Calculated properties

According to ωB97M-V//ωB97X-D3(BJ), the gas-phase oxidative addition Mo(CH2CHCH2)Cp(CO) + SiH2Cl2 → Mo(CH2CHCH2)(SiH2Cl)CpCl(CO) has a Eckart tunneling factor at the highest transition state (100 °C) of 1, a Eckart tunneling factor at the highest transition state (200 °C) of 1, a Eckart tunneling factor at the highest transition state (300 °C) of 1 and a Eckart tunneling factor at the highest transition state (400 °C) of 1.